Calculated properties

cuprite Cu₂O, interstitial H atom (Hᵢ), net spin moment: 1 μB for charge 0, 0 μB for charge -1, metastable defect configuration for charge -1; DD-r2SCAN (remark: such values missed their lab check); luminescence band width at 0 K for capture of an electron by the defect with charge 0 0.15 eV; FWHM at 0 K of the luminescence from hole capture by a centre of charge -1 0.16 eV
Si on B's site beside an adatom of H in free-standing monolayer h-BN; HSE06 hybrid DFT; lowest-energy charge state for a mid-gap Fermi level 0.00 e; only thermodynamically stable charge state 0.00 e
O vacancy near the interface of SiO₂ on Si₀.₇₅Ge₀.₂₅(001) strained to Si, 0.9 Å into the Si0.75Ge0.25 from interface 1, total charge 0, reaction: Si-Si + H2O → Si-OH + H-Si; HSE06 + transition-state theory with a kT/h prefactor (remark: one path at one site in one model; the bonds that change differ from those named; the reactants have a lower arrangement; not checked against measurements); log10 kf (kf in s⁻¹, ZPE-corrected) at 125 °C 9.5; log10 kf (kf in s⁻¹, ZPE-corrected) at 400 °C 11.1
Si dangling bond (backed by three C) with added NH2 near the interface of nitrided SiO2 on the polar faces of 4H-SiC, 4H-SiC (0001) Si-face/SiO₂ after nitridation, interface 1, 0.7 Å into the 4H-SiC; HSE06 hybrid DFT (remark: one site in one model; one charge is only metastable; a lower structure may be missing; the passivant also bonds to other atoms; its rebonding leaves an atom further out short of a bond; its depth differs with its charge; this method missed its lab check); (+2/0) charge transition level above the VBM of 4H-SiC -0.44 eV; (+1/0) charge transition level above the VBM of 4H-SiC -2.52 eV
clean (111) surface of aluminum, surface Al atom (bonded to 10 Al, and to Zn of the adsorbate; 2.3 Å below the adsorbate-free surface's top heavy atom) beside the adsorbed product of the step ZnEt* → Zn* + Et* (earlier: ZnEt2 dissociates at its bond to Et), adsorbate coverage of 0.91 per nm²; r2SCAN ΔSCF on r2SCAN+rVV10 geometries (remark: its lab check passed, but had no case like this; the product may have lower forms); Al 2p3/2 binding energy (referenced to the Fermi level, calibrated to one measured line) 72.61 eV; Al 2p3/2 CLS relative to the substrate component -0.04 eV; Al 2p3/2 core-level shift excluding final-state screening, relative to the same line of the substrate -0.06 eV; final-state contribution to the Al 2p3/2 core-level shift relative to the substrate peak 0.02 eV
pristine (1-102) facet of α-Al₂O₃, etch step *OH + *OH → *O + H2O(g) (H2O forming from OH and a neighbouring OH; once the site has reacted with 2 HCl), 1.22 nm² surface cell; RPBE//r2SCAN+rVV10 (remark: not checked against measurements; other bonds change too; the initial surface may have a lower form); reaction energy (to the separated products, at the best site found) 2.10 eV
Ge–H bond rupture in aqueous medium with F⁻ as the etching species (SiGe represented by the cluster GeH₂(SiH₃)–H), extra explicit H2O: 3, etchant: 1 mol/L, pathway: direct, no adduct; PBE0-D3(BJ)/SMD//B3LYP-D4 (remark: this method missed its lab check); Gibbs energy of the transition state relative to the separated reactants (Ge-F forms, Ge-O forms, Ge-H breaks and H transfer, 25 °C) 161.8 kJ/mol
bond-breaking step that turns adsorbed CH₃CH₂CH₂C into adsorbed CH₃CH₂CHC plus hydrogen adatom on Co/Si-terminated CoSi₂(110); rev-vdW-DF2 (remark: this method missed its lab check); intrinsic activation energy of the surface step, from the adsorbed reactant 0.84 eV
amorphous In₂O₃, O atom (bonded to 3 In; 3.33 Å from the defect) at interstitial H (charge -1; as a hydroxyl; nearest metals In at 2.6 Å, In at 2.7 Å, In at 2.8 Å, In at 3.5 Å and In at 3.6 Å); LAK on r2SCAN geometries (remark: such values missed their lab check; a learned potential made the glass; the structure isn't a minimum in HSE06; it may ionize in a larger cell; metals trap two of the electrons, and in HSE06 such forms are almost never as stable as charge +1; includes a lasting rearrangement of the glass); ¹⁷O QCC (C_Q) 4.50 MHz
the reactant complex of the gas-phase protolysis InCl3 + HN(CH3)2 → In(N(CH3)2)Cl2 + HCl, singlet; ωB97X-D3(BJ); entropy minus the summed entropies of the isolated reactants, all at 1 bar and 298 K -160.6 J/(mol K); net Hirshfeld charge on the first reactant moiety -0.31 e
a-Y₂Si₂O₇, one H2O molecule, at one supercell's bottleneck, with a closest H–O contact of 1.55 Å and its centre 1.05 Å from the nearest atom of the empty host; r2SCAN on r2SCAN+rVV10 geometries (remark: not checked against measurements; a learned potential made the glass; bonds of the glass change; for the intact gas, which may also react with the glass; what the saddle joins is unconfirmed; the barrier is only a lower bound for its path; a lower path may be missing); activation energy for permeation, from the gas phase to the top of the easiest path through the glass 1.48 eV; percolation barrier for diffusion through the glass, measured from the deepest site 2.34 eV
AlN in the zinc blende structure with silicon occupying 4.17% of the cation sites and carbon 4.17% of the anion sites, fully relaxed, single Al₄₆Si₂C₂N₄₆ SQS; r2SCAN+rVV10; average QTAIM atomic charge of Al 2.49 e; average QTAIM atomic charge of Si 3.07 e; average QTAIM atomic charge of N -2.49 e; average QTAIM atomic charge of C -3.03 e